First-principles data

Task: estimate the RPBE result for a fully strained (unrelaxed in-plane) epitaxial Co layer on Os(0001) (remark: the same calculation in r2SCAN+rVV10 missed its lab check on wetting).
Answer: energy per atom to add monolayer 1 from the unstrained bulk metal (negative if it wets) -0.05 eV, energy per atom to add monolayer 2 from the unstrained bulk metal 0.12 eV, energy per atom to add monolayer 3 from the unstrained bulk metal 0.21 eV, change in surface energy from the first monolayer, against the bulk metal -0.11 J/m², binding energy per atom of the first monolayer against free atoms (positive if bound) 4.40 eV and energy per atom to bury the first monolayer under the substrate's top layer 0.45 eV

Q: What does rev-vdW-DF2 give for pseudomorphic Ta on Pd(111) (remark: the same calculation in r2SCAN+rVV10 missed its lab check on wetting)?
A: The energy per atom to add monolayer 1 from the unstrained bulk metal (negative if it wets) is 0.28 eV, the energy per atom to add monolayer 2 from the unstrained bulk metal is 0.01 eV, the energy per atom to add monolayer 3 from the unstrained bulk metal is 0.27 eV, the change in surface energy from the first monolayer, against the bulk metal is 0.67 J/m², the binding energy per atom of the first monolayer against free atoms (positive if bound) is 7.98 eV and the energy per atom to bury the first monolayer under the substrate's top layer is -1.14 eV.

Q: What does PBEsol give for a fully strained (unrelaxed in-plane) epitaxial Ir layer on Pt(110) (remark: the same calculation in r2SCAN+rVV10 missed its lab check on wetting)?
A: The energy per atom to add monolayer 1 from the unstrained bulk metal (negative if it wets) is 0.72 eV, the energy per atom to add monolayer 2 from the unstrained bulk metal is 0.02 eV, the energy per atom to add monolayer 3 from the unstrained bulk metal is 0.11 eV, the change in surface energy from the first monolayer, against the bulk metal is 1.06 J/m², the binding energy per atom of the first monolayer against free atoms (positive if bound) is 7.66 eV and the energy per atom to bury the first monolayer under the substrate's top layer is -0.44 eV.

Task: estimate the RPBE result for a fully strained (unrelaxed in-plane) epitaxial Mg layer on Ta(100) (remark: the same calculation in r2SCAN+rVV10 missed its lab check on wetting).
Answer: energy per atom to add monolayer 1 from the unstrained bulk metal (negative if it wets) -0.65 eV, energy per atom to add monolayer 2 from the unstrained bulk metal 0.01 eV, energy per atom to add monolayer 3 from the unstrained bulk metal 0.01 eV, change in surface energy from the first monolayer, against the bulk metal -0.94 J/m², binding energy per atom of the first monolayer against free atoms (positive if bound) 1.99 eV and energy per atom to bury the first monolayer under the substrate's top layer 2.43 eV

Q: What does PBEsol give for a fully strained (unrelaxed in-plane) epitaxial Rh layer on Ir(111) (remark: the same calculation in r2SCAN+rVV10 missed its lab check on wetting)?
A: The energy per atom to add monolayer 1 from the unstrained bulk metal (negative if it wets) is -0.09 eV, the energy per atom to add monolayer 2 from the unstrained bulk metal is 0.01 eV, the energy per atom to add monolayer 3 from the unstrained bulk metal is 0.01 eV, the change in surface energy from the first monolayer, against the bulk metal is -0.23 J/m², the binding energy per atom of the first monolayer against free atoms (positive if bound) is 6.77 eV and the energy per atom to bury the first monolayer under the substrate's top layer is 0.05 eV.

Q: What does r²SCAN+rVV10 give for a fully strained (unrelaxed in-plane) epitaxial Co layer on Pt(100) (remark: this method missed its lab check on wetting; the reference is hcp Co, though this method puts fcc lower)?
A: The energy per atom to add monolayer 1 from the unstrained bulk metal (negative if it wets) is -0.05 eV and the change in surface energy from the first monolayer, against the bulk metal is -0.10 J/m².

Q: What does rev-vdW-DF2 give for pseudomorphic Os on Pt(110) (remark: the same calculation in r2SCAN+rVV10 missed its lab check on wetting)?
A: The energy per atom to add monolayer 1 from the unstrained bulk metal (negative if it wets) is 1.19 eV, the energy per atom to add monolayer 2 from the unstrained bulk metal is 0.10 eV, the energy per atom to add monolayer 3 from the unstrained bulk metal is 0.22 eV, the change in surface energy from the first monolayer, against the bulk metal is 1.72 J/m², the binding energy per atom of the first monolayer against free atoms (positive if bound) is 7.52 eV and the energy per atom to bury the first monolayer under the substrate's top layer is -0.66 eV.

Q: What does PBEsol give for pseudomorphic Os on Ni(110) (remark: the same calculation in r2SCAN+rVV10 missed its lab check on wetting; the program warned about an electronic state)?
A: The energy per atom to add monolayer 1 from the unstrained bulk metal (negative if it wets) is 1.13 eV, the energy per atom to add monolayer 3 from the unstrained bulk metal is 1.04 eV, the change in surface energy from the first monolayer, against the bulk metal is 2.13 J/m², the binding energy per atom of the first monolayer against free atoms (positive if bound) is 8.33 eV and the energy per atom to bury the first monolayer under the substrate's top layer is -0.70 eV.